Computed values

PBEsol ΔSCF on r²SCAN+rVV10 geometries run on pristine (010) facet of Pnma NiSi (smallest lattice constant b), surface Ni atom (bonded to 4 Si, and to Cl of the adsorbate; 0.1 Å above the adsorbate-free surface's top heavy atom) beside reacted SiCl4 (split into Cl3Si (on Ni and Si) and Cl (on Si)), adsorbate coverage of 0.89 per nm² (remark: its lab check passed, but had no case like this; the thin slab distorts; the surface is metastable, as it has a lower form; its calibration, in a metal, may not carry over; other products may be lower) finished: binding energy Eb of the nickel 2p3/2 level with respect to the Fermi energy after calibration to one experimental line = 852.81 eV